Simulation summary

1. Bi2Sb2S3Te3 (space group P2/m), nanosheet, 2-layer stack: HISS ionization energy 5.42 eV
2. ScInAl2N4 (space group C2/m), (010) surface, 7.6 Å film: HSE06 ionization energy 4.61 eV
3. ordered FrBr0.8I0.2(100) (space group Immm), 5.2 Å thin film: r²SCAN ionization energy 5.37 eV
4. ZnCsBr3(001) (space group C2/m), 5.8 Å thin film: LDA ionization energy 6.12 eV
5. LaTeO4F(010) (space group C2/m), 7.6 Å thin film: HISS ionization energy 9.30 eV
6. Ti2Fe3Sb2 (space group R3m), (11-20) surface, 4.2 Å film: PBEsol ionization energy 4.16 eV
7. BaO3(010) (space group Aea2), 7.1 Å thin film: TASK ionization energy 4.09 eV
8. zinc diphosphide (ZnP2) (space group Pna21), (100) facet, 18.4 Å thin film: r²SCAN+D3(BJ) ionization energy 5.18 eV
9. SnCdPbS3(11-20) (space group P3m1), 6.0 Å thin film: r²SCAN ionization energy 4.93 eV
10. CuRbO2(100) (space group C2/c), 15.9 Å thin film: r²SCAN ionization energy 4.98 eV
11. Sc2SbBi (space group Pbcm), (100) surface, 8.3 Å film: HSE06 ionization energy 4.44 eV
12. SrCo4Ge6, (001) film, about 8 Å thick (on the ordered crystal's own axes), with Si for the outermost Ge: r²SCAN ionization energy 4.33 eV